DFT results

We ran HSE06 at r²SCAN's lattice on the Si-Ge pair (Si(Y)–Ge(Y)) in cubic yttrium sesquioxide (No. 206) (charge 0, C1 symmetry, local vibrational mode: the 2nd highest of 4, mainly a stretch of O-Si) (remark: its lab check passed, but had no case like this) and found that its harmonic vibrational wavenumber is 794 1/cm.
We ran RPBE on F diffusion along the bcc-W Σ13 (510)[001] symmetrical tilt grain boundary (remark: the same calculation in r2SCAN missed its lab check) and found that its energy of substitutional F relative to the lowest-energy F configuration there is 0.17 eV and its relative stability of the F interstitial (energy above the lowest-energy F state there) is 0.00 eV.
We ran r²SCAN+rVV10 on a rearranged form of fluorinated α-Al2O3(1-102), with terminal F and bridging F, after adsorbing 4.9 HF per nm² (1.22 nm² cell) (remark: a rebuilt layer, which a real surface needn't reach) and found that its pre-modification mean Bader charge of surface F that becomes bonded to 1 added H is -0.89 e, its mean Bader charge of surface F bonded to 1 added H, after modification is -0.81 e, its mean F–Al back-bond length before modification, for back bonds that stay intact, surface F bonded to 1 of the added H is 1.857 Å and its avg. F-Al back bond length, modified surface, intact bonds, surface F with 1 added H is 1.800 Å.
We ran LAK on r²SCAN geometries on an O atom (bonded to 2 Ga and 1 Zn at 1.82 to 1.96 Å) in amorphous Ga-Zn-O with Ga:Zn = 1:1 (defect-free, quenched sample 3) (remark: such values missed their lab check; a learned potential made the glass) and found that its ¹⁷O NMR quadrupolar coupling parameter C_Q is 4.24 MHz.
We ran r2SCAN on vacancy-assisted Ni migration in Nb4N3 (No. 139) (on Nb's site, paired with a vacancy of Nb) (remark: this method missed its lab check; a lower path may be missing) and found that its extrinsic diffusion activation energy (fixed vacancy concentration) is 3.20 eV.
We ran ωB97M-V/C-PCM//B3LYP-D4 on the aqueous cleavage of the Si-O bond of Si(OSiH3)F2-OSiH3 (a cluster model of SiO2) by F⁻ (4 further explicit waters, etchant at 1 mol/L, associative path) (remark: this method missed its lab check; in ωB97M-V/SMD it lies below a neighboring minimum, so is no barrier from that side) and found that its fourth transition-state free energy with respect to infinitely separated reactants (silicon–oxygen bond cleavage, 25 °C) is 20.9 kJ mol⁻¹.
We ran r2SCAN on amorphous HfSiO4 with one added Ti atom (charge 0, mean over cells' lowest sites) (remark: not checked against measurements; a learned potential made the glass) and found that its solution energy with respect to elemental bulk Ti is 0.61 eV and its solution energy referenced to the isolated Ti atom is -4.03 eV.
We ran r²SCAN ΔSCF on r²SCAN+rVV10 geometries on a C atom (bonded to 3 H and N; one of 4 alike) of intact adsorbed SiMe2(NMe2)2 on bare (0001)-oriented slab of hexagonal La2O3 (coverage 0.83 per nm²) (remark: its lab check passed, but had no case like this; a little less sure, as it converged slowly) and found that its C 1s binding energy (referenced to the vacuum level of the adsorbate-free surface, calibrated to one measured line) is 289.74 eV.
When the reaction Hf-O + NH3 → Hf-NH2 + H-O of one molecule with one Hf-O bond in non-crystalline La2Hf2O7 (at one 1.99 Å bond picked for a low product, with the attacked Hf bonded to 5 O, and the leaving O to 2 Hf and 2 La at angles of 95°, 124° and 127° to the bond, before the molecule comes) is calculated with r²SCAN+rVV10 (remark: a learned potential made the glass), the attacked-Hf Bader charge is 2.53 e and the leaving O Bader charge is -1.37 e.
When the aqueous cleavage of the Si-O bond of Si(OH)2-O in the ring Si(OH)2O(SiH2O)3 (a cluster model of SiO2) by HF with HCl (3 further explicit waters, etchant at 1 mol/L, its parts already together, an alternative to the lowest path found, associative path) is calculated with LC-ωPBE-D3(BJ)/SMD//B3LYP-D4 (remark: this method missed its lab check), the Gibbs energy of activation at 25 °C taken as the largest increase from the reactants or any preceding minimum is 61.0 kJ mol⁻¹.
When an S atom (in SH; bonded to H, and to Ti of the surface; accepting an H bond from O) of the adsorbed product of the step OH* + H2S → SH* + H2O on anatase TiO2(001) hydroxylated to 4.7 terminal OH groups/nm² (coverage 0.78 per nm²) is calculated with r²SCAN on r²SCAN+rVV10 geometries (remark: the real surface's full reconstruction is left out; the product may have lower forms), the Bader charge on S in the ground state is -0.44 e, the final-state partial charge on S from Bader analysis, including the charge of the core hole is -0.27 e and the gain in QTAIM electron population of the adsorbate due to the core hole (exaggerates the charge transfer) is 0.40.
We ran PBEsol ΔSCF on r²SCAN+rVV10 geometries on a Cl atom (bonded to 3 Ta of the surface) of reacted SiMe3Cl (split into C3H9Si (on Ta) and Cl (on Ta)) on bare Ta(110) (coverage 0.81 per nm²) (remark: its lab check passed, but had no case like this; other products may be lower) and found that its Cl 2p3/2 binding energy (referenced to the Fermi level, calibrated to one measured line) is 199.82 eV.
We ran RPBE on rescaled r²SCAN geometries on the V_Ta–Cl complex in Ta2C (ditantalum carbide) (No. 164) (remark: not checked against measurements; the lowest interstitial has a host atom off its site, which may take a high barrier to reach; in the undisturbed crystal it would dissolve less, bind to vacancies more strongly and perhaps move faster) and found that its log₁₀ cv for 50% Cl trapping at 100 °C (cv in vacancies per host atom) is -77.1, its log₁₀ cv for 50% Cl trapping at 400 °C (cv in vacancies per host atom) is -42.5 and its log₁₀ cv for 50% Cl trapping at 800 °C (cv in vacancies per host atom) is -26.5.
We ran HISS on Li replacing Be (Li(Be)) in wurtzite beryllium monoxide (No. 186) (net spin 2 μB at charge +1 and 1 μB at charge 0) (remark: from an extrapolated curve; such values missed their lab check) and found that its E_rel (q = +1, from the q = 0 geometry) is 1.36 eV and its dimensionless Huang–Rhys coupling constant S for the defect relaxing in charge state +1 from its charge 0 geometry is 14.
We ran RPBE on r²SCAN geometries on solute Be atoms in OsAl (No. 221) (rich limits set by the pure elements or spontaneous vacancies, ignoring other compounds) (remark: the same calculation in r2SCAN missed its lab check; this route is in doubt) and found that its Os-rich equilibrium activation enthalpy of diffusion via V_Os, with its most stable site as the zero of energy is 4.02 eV, its Os-rich equilibrium activation enthalpy of diffusion via V_Al, with its most stable site as the zero of energy is 5.37 eV, its Al-rich equilibrium activation enthalpy of diffusion via V_Os, with its most stable site as the zero of energy is 2.92 eV and its Al-rich equilibrium activation enthalpy of diffusion via V_Al, with its most stable site as the zero of energy is 7.17 eV.
When an O atom (neighbours Ga at 1.81 Å (which has 4 O), Zn at 1.92 Å (4 O), Zn at 1.97 Å (4 O); 2.63 Å from the defect) at an O vacancy (charge +2; the missing O was bonded to 2 Ga and 2 Zn; nearest metals Ga at 2.0 Å, Zn at 2.4 Å, Ga at 2.8 Å, Zn at 2.9 Å and Zn at 3.3 Å) in amorphous 1:4:1 indium-gallium-zinc oxide (1 eV broadening, energy scale calibrated to ZnO's measured peak) is calculated with r²SCAN with half a core hole (remark: such values missed their lab check; a learned potential made the glass), the energy of the 5th of 6 peaks in the oxygen K-edge X-ray absorption spectrum is 542.3 eV and the energy of the 6th of 6 peaks in the oxygen K-edge X-ray absorption spectrum is 545.5 eV.
We ran HSE06 on r²SCAN geometries on P63mc 4H-SiC with 1.56% substitution of C by Pb (7.6×10²⁰ cm⁻³) (periodic array of neutral dopants, site beside 4 Si (hexagonal), at the undoped r2SCAN lattice, site symmetry 3m, no spin-orbit coupling) (remark: not checked against measurements; another form is close in energy, and other methods may prefer it) and found that its computed mean energy of the lowest Pb p level in the gap (above the valence band edge) is 0.84 eV, its computed bottom of the lowest Pb p level in the gap (above the valence band edge) is 0.80 eV, its computed top of the lowest Pb p level in the gap (above the valence band edge) is 0.88 eV, its filling of the lowest Pb p level in the gap is 100 % and its share on Pb of the lowest Pb p level in the gap is 33 %.
We ran r²SCAN ΔSCF on the Si-B pair (Si(C)–B(C)) in 4H-carborundum (4H polytype, charge -1, on the C site with 4 Si at 1.89 Å, atom: C with 4 Si at 1.85 to 1.89 Å, 3.1 Å from the defect) (remark: such values missed their lab check) and found that its C 1s core-level shift relative to the same site in the perfect crystal is -0.56 eV, its C 1s core-level shift with respect to the site-averaged pristine bulk value is -0.53 eV, its initial-state C 1s binding-energy shift with respect to the corresponding site in the pristine crystal is -0.55 eV and its final-state relaxation contribution to the C 1s BE shift from the perfect-lattice value at the same site is -0.01 eV.
When wurtzite AlN with Mg on 16.7% of the cation sites and Hf on 16.7% of the cation sites ((0001) film at +2% biaxial strain, one quasi-random Al32Mg8Hf8N48 cell, lowest unconstrained path found for polarization reversal in 48 formula units) is calculated with LDA (remark: not checked against measurements), the transition-state energy for polarization switching, relative to the initial polar state is 50.8 meV per formula unit.
When Nb on Ge's site in diamond-cubic Ge (Fd-3m) (neutral, 1 unpaired electron, Nb relaxed off the site, like an interstitial beside a vacancy) is calculated with r2SCAN (remark: rough, as its electronic state depends on the k-points), the minimum niobium–germanium separation within the combined coordination environment of Nb and its starting site is 2.52 Å, the Nb–Ge stretching force constant for the nearest Ge among the neighbors of Nb and of its initial site is 8.4 eV/Å², the Nb–Ge distance for the 2nd nearest Ge atom among the neighbors of Nb and of its initial site is 2.59 Å, the Nb–Ge stretching force constant for the 2nd nearest Ge atom among the neighbors of Nb and of its initial site is 5.9 eV/Å², the Nb–Ge distance (3rd to 4th nearest Ge among the neighbors of Nb and of its initial site) is 2.64 Å and the longitudinal spring constant between niobium and its 3rd through 4th nearest germanium atoms among the neighbors of its relaxed and initial positions is 5.6 eV/Å².
We ran LDA on polar orthorhombic (Pca21) Hf0.5Zr0.5O2 with Ga on 3.12% of the cation sites and P on 3.12% of the cation sites (stress-free, one quasi-random Hf15Zr15GaPO64 cell) (remark: not checked against measurements) and found that its tr(ε∞)/3 is 5.24.
When the Zn-Li pair (Zn(Ga)–Li(Ga)) in alpha-gallium mononitride (in its lowest form at each charge) is calculated with DD-r²SCAN (remark: the pair may not be bound; its two charges lie on unlike sites or axes; not checked against measurements), the transition level ε(-/2-) measured from the VBM is 1.33 eV, the pressure coefficient of the (-1/-2) transition level relative to the valence band maximum is -4 meV/GPa and the shift per unit pressure of the (-1/-2) trap depth measured from the conduction band edge, EC − ET is 42 meV/GPa.
We ran r2SCAN on an O atom (of a hydroxyl; neighbours Ga at 1.95 Å (which has 4 O), In at 2.33 Å (6 O), In at 2.34 Å (6 O); H at 0.978 Å; 0.98 Å from the defect) at an O vacancy holding two H (charge +2; as one H on metal and a hydroxyl; the missing O was bonded to 4 In; nearest metals In at 2.1 Å, In at 2.2 Å, In at 2.5 Å, In at 2.6 Å and Ga at 3.6 Å) in amorphous In-Ga oxide (In:Ga = 2:1) (remark: such values missed their lab check; a learned potential made the glass) and found that its ¹⁷O NMR quadrupolar coupling parameter C_Q is -5.26 MHz and its electric-field-gradient (EFG) asymmetry η is 0.59.
We ran r²SCAN+rVV10 on MoS2 (P63/mmc) (2H polytype, in tension along [0001], other stresses relaxed) and found that its gap between the layers (at 15% tensile strain) is 4.025 Å.